First-principles data

Compound	Space group	System	Functional	Remark	Result
low-cristobalite SiO<sub>2</sub>(101) with 4.9 single silanol groups per square nanometre	-	reaction O-Hf(C5H5)(NMe2)2* + H2O → O-Hf(NMe2)2(OH)* + CpH (co-reactant's ligand exchange; following O-H* + HfCp(NMe2)3 → O-Hf(C5H5)(NMe2)2* + HNMe2; the grafted Hf is bonded to one O of the surface), cell cross-section 1.63 nm² parallel to the surface	RPBE//r2SCAN+rVV10	r2SCAN+rVV10 missed its lab check on barriers; a higher saddle may lie on the way	activation energy from the adsorbed state 1.09 eV; E<sub>TS</sub> relative to separated reactants 0.74 eV; ΔE‡_rev (adsorbed products) 0.98 eV
Co interstitial in a-InGaZnO<sub>4</sub>	-	net charge +3, Fermi energy at midgap, cell average over ground-state sites	PBEsol on r2SCAN geometries	not checked against measurements; a learned potential made the glass	solution energy relative to bulk Co -1.08 eV; insertion energy relative to an isolated Co atom -6.90 eV
amorphous In-Ga-Zn oxide (In:Ga:Zn = 4:2:3)	-	random atom, defect-free	LAK ΔSCF on r2SCAN geometries	not checked against measurements; a learned potential made the glass	O 1s BE shift vs. the defect-free film's O mean (average of 48 sites) -0.06 eV; lowest of 48 site-resolved oxygen 1s binding-energy shifts, with the oxygen mean in the defect-free film taken as zero -0.74 eV; maximum ΔE<sub>B</sub>(O 1s) over 48 sites, referenced to the mean for O in the defect-free film 0.70 eV; 1-sigma scatter of the oxygen 1s core-electron binding energy shift (ΔCEBE) across 48 sites 0.36 eV; O 1s XPS binding energy shift from the oxygen average of the defect-free film, mean of the 4 sites coordinated to 2 In and 1 Ga 0.02 eV; mean O 1s binding energy of the 3 sites bound to 2 In, 1 Ga and 1 Zn minus that of all O atoms in the defect-free film -0.24 eV
Σ3 (112) symmetric tilt grain boundary about the [1-10] axis in CsCl-type NiAl, with Ta substituting for Ni	-	with 1.24 solute atoms per square nanometre	DFT (r2SCAN)	not checked against measurements	segregation energy relative to the equivalent site in bulk NiAl (negative if bound), most stable site -0.95 eV
beta-Si3N4	P63/m	Sb on N's site, on the N site with 3 Si neighbours at a mean 1.74 Å, net spin 1 μB at charge -3 and 0 μB at charge -4	DD-r2SCAN	it has rearranged away from the named sites; one charge is never the lowest (negative U); an unsure charge correction; such values missed their lab check	lattice relaxation energy in charge state -3, starting from the relaxed structure of charge state -4 0.91 eV; HR factor, q = -3, starting at the q = -4 geometry 38; energy of the effective phonon mode at charge -3, 1D configuration coordinate for the -3/-4 transition 19 meV; lattice relaxation energy in charge state -4, starting from the relaxed structure of charge state -3 0.93 eV; HR factor, q = -4, starting at the q = -3 geometry 34; energy of the effective phonon mode at charge -4, 1D configuration coordinate for the -3/-4 transition 22 meV
tetragonal TiAlN<sub>2</sub>	I4<sub>1</sub>/amd	interstitial Mo (Mo<sub>i</sub>), alloy with ordered site occupancies	optB86b-vdW on r2SCAN geometries	not checked against measurements; it pushes an atom of Al off its site	solution energy of Mo relative to bulk Mo 9.28 eV
amorphous multicomponent oxide with In, Ga and Zn cations in a mole ratio of 2:1:1	-	Zn atom (bonded to 4 O; 3.66 Å from the defect) at an O vacancy holding two H (charge +2; as one H on metal and a hydroxyl; the missing O was bonded to 2 Ga and 1 Zn; nearest metals Ga at 1.8 Å, Ga at 1.9 Å, Zn at 2.1 Å, Ga at 2.5 Å and Ga at 3.7 Å)	HSE06 on r2SCAN geometries	such values missed their lab check; a learned potential made the glass	⁶⁷Zn quadrupolar coupling constant C_Q 30.2 MHz
perovskite SrTiO3 with 6 La for Sr and 6 Al for Ti in 8 formula units	-	one quasi-random cell, stress-free, space group Ama2, pseudocubic axes a ≤ b ≤ c, single domain at 0 K and fixed strain	DFT (LDA)	not checked against measurements; omits the quantum motion that keeps real SrTiO3 non-polar	dielectric constant along a between fields of ±1 MV/cm 33.3; P<sub>a</sub>(1 MV/cm) − P<sub>a</sub>(0) 2.86 μC/cm²; energy stored per unit volume at 1 MV/cm in the a direction 1.43 J/cm³
InGaZnO<sub>4</sub> quenched into the amorphous state at 270 K ps⁻¹	-	O atom (bonded to 2 Ga and 1 Zn; 2.88 Å from the defect) at interstitial H (charge -1; as a hydroxyl; nearest metals Ga at 2.6 Å, Zn at 2.6 Å, Ga at 2.7 Å, Zn at 2.7 Å and In at 3.0 Å)	LAK on r2SCAN geometries	such values missed their lab check; a learned potential made the glass; it may ionize in a larger cell; metals trap two of the electrons, and in HSE06 such forms are almost never as stable as charge +1; includes a lasting rearrangement of the glass	nuclear quadrupole coupling constant C_Q of ¹⁷O 5.24 MHz
gaseous InCl3(OMe2)⁺	-	doublet, cation of: trichloro(dimethyl ether)indium	ωB97X-D3(BJ)	-	shortest distance from the central indium atom to a ligand chlorine atom 2.244 Å; longest In–Cl distance from the central atom to a ligand 2.393 Å; indium–oxygen distance 2.127 Å; smallest Cl–In–Cl bond angle 68 deg; maximum Cl-In-Cl angle 134 deg; smallest angle subtended at indium by its chlorine and oxygen neighbours 102 deg
N–O bond scission of NO* to N* + O* over Ru(10-15)	-	-	harmonic transition-state theory on RPBE//rev-vdW-DF2	-	log10(k<sub>f</sub>/s⁻¹) at 200 °C 12.6; log10(k<sub>f</sub>/s⁻¹) at 300 °C 12.7; log10(k<sub>f</sub>/s⁻¹) at 400 °C 12.7; base-10 logarithm of the per-site reverse rate constant in s⁻¹ at 300 °C and unit coverages -6.8
Ag	Fm-3m	free-standing 1.19 nm thick (111) film, 5 atomic layers, 300 K, current along [10-1]	RPBE on rescaled r2SCAN geometries	not checked against measurements	Sharvin conductance per unit width 13.8 G₀/nm; ballistic conductance per unit cross-sectional area 0.878 ×10¹⁵ S/m²; ballistic conductance per unit area normalised by its bulk value 1.01; σ/σ<sub>bulk</sub> (same constant τ) 0.982